Simulation summary

Task: estimate the LAK with a full core hole on r2SCAN geometries result for an O atom (neighbours In at 2.07 Å (which has 5 O), In at 2.10 Å (6 O), In at 2.10 Å (5 O)) in amorphous In-Ga-Zn oxide (In:Ga:Zn = 3:1:1) (defect-free, quenched sample 5, 1 eV broadening, energy scale calibrated to ZnO's measured peak) (remark: such values missed their lab check; a learned potential made the glass).
Answer: onset of the O K-edge absorption (where the cross-section reaches 0.25 Mb) 531.11 eV, centroid of the O K-edge absorption (over 528 to 548 eV) 538.39 eV, peak energy of the O K-edge absorption (1st of 5 peaks) 534.3 eV, peak energy of the O K-edge absorption (2nd of 5 peaks) 536.9 eV, peak energy of the O K-edge absorption (3rd of 5 peaks) 539.2 eV and peak energy of the O K-edge absorption (4th of 5 peaks) 543.0 eV

Q: What does PBEsol with a finer k-mesh on r2SCAN+rVV10 geometries give for the CoAl(110)/wz-ZnO(0001)/CoAl(110) stack in short circuit (8 cation planes thick, CsCl-type CoAl strained to fit the film, single domain) (remark: the same calculation in HSE06 missed its lab check; an interface reacted; carriers spilled into the film in r2SCAN+rVV10, so barriers and fields reflect a pinned band edge, not the interface)?
A: The electron barrier (interface that the polarization points away from) is -0.97 eV, the electron barrier (interface that the polarization points toward) is -0.01 eV, the hole barrier (interface that the polarization points away from) is 1.67 eV and the hole barrier (interface that the polarization points toward) is 0.71 eV.